Formula, Functional, Minimum bond length from adsorbed-species carbon to surface ruthenium [Å], Minimum bond length from adsorbed-species hydrogen to surface ruthenium [Å], Intra-adsorbate C–H bond length [Å], Longest carbon-carbon bond length in the adsorbate [Å]
CH3C(CH)CH3 adsorbed on Ru(10-11), rev-vdW-DF2, 2.04, 1.89, 1.18, 1.51